Computed values

GGA-PBEsol gives MnPtNi2 (Pmm2) (-1% biaxial strain in the (001) plane) a magnetic moment of 1.22 μB per atom.
r2SCAN meta-GGA gives a two-dimensional (2D) nanosheet of NiPd5Br2 a magnetic moment of 0.42 μB per atom.
PBE+D2 gives CrNbCN (R3m) a magnetic moment of 0.47 μB per atom.
GGA-PBEsol predicts that H2MnFeO4 (Pmc2_1, orthorhombic) (P = 2 GPa) has a magnetic moment of 0.15 μB per atom.
HSE06 hybrid DFT predicts that Mg3MnZn2O6 (P3m1, trigonal) (ordered P3m1 structure with 0% unlike-atom pairs) has a magnetic moment of 0.42 μB per atom.
GGA-PBEsol gives calcite-type NiCO3 ((0001) in-plane biaxial strain of +0.5%) a magnetic moment of 0.00 μB per atom.
GGA-PBEsol gives KVTe2 (R3m) a magnetic moment of 0.50 μB per atom.
r2SCAN meta-GGA predicts that TiVO3 (R3c, rhombohedral) (biaxially strained by +2% in the (10-10) plane, cell otherwise fixed) has a magnetic moment of 0.00 μB per atom.
GGA-PBEsol predicts that WCo7 (P4/mmm, tetragonal) has a magnetic moment of 1.01 μB per atom.
r2SCAN meta-GGA predicts that Ca4Mn6MoO16 (Fmm2, orthorhombic) has a magnetic moment of 0.00 μB per atom.
vdW-DF-C09 predicts that TiV2NbO8 (C2/m, monoclinic) has a magnetic moment of 0.25 μB per atom.
r2SCAN meta-GGA gives β-CrPO4 a magnetic moment of 0.00 μB per atom.
GGA-PBE predicts that FeAl2F9 (P-3m1, trigonal) ((0001) in-plane biaxial strain of -1%) has a magnetic moment of 0.42 μB per atom.
GGA-PBEsol gives FeIr3Sn4 (R3, rhombohedral) (biaxially strained by +2.4% in the (0001) plane, cell otherwise fixed) (remark: not the ground state) a magnetic moment of 0.20 μB per atom.
optB88-vdW gives Mn2ZnS3 (C2/m, monoclinic) (C2/m atomic arrangement) (remark: not the ground state) a magnetic moment of 1.47 μB per atom.
GGA-PBE gives VNbO4 (I-4m2) (+1% biaxial strain in the (001) plane) a magnetic moment of 0.31 μB per atom.